First-principles data

Crystal & Symmetry & Functional & Result \\
\hline
intermetallic Nb$_3$InBi & P4/nmm & r²SCAN+rVV10 & calculated density 9.34 g/cc; energy above the convex hull of competing phases 38 meV per atom; cohesive energy 5.16 eV atom⁻¹; total density of states (TDOS) at E$_F$ 0.62 per eV per atom \\
Sr2WO4S & C2/c & r²SCAN & calculated density 4.88 g/cc; cohesive energy 5.95 eV atom⁻¹ \\